Within non-SCC DFTB (tight binding), BN (space group F-43m) (+3.6% uniaxial strain along [001]) is found to have a calculated band gap Eg of 8.42 eV. In the lab, unstrained BN (cubic, F-43m) shows a band gap of 6.1 eV (single crystal, indirect, absorption onset, reflectance and transmittance).